DFT results

an optimally tuned hybrid (PBE-based) predicts that (NO)(PF6) in R3 has a calculated difference between the minimum direct gap and the fundamental gap with the optimally tuned hybrid functional of 0.03 eV, a tuned short-range Fock exchange fraction α of 49.0 % and a quadratic spread of the Wannier function used to tune the functional of 2.32 Å².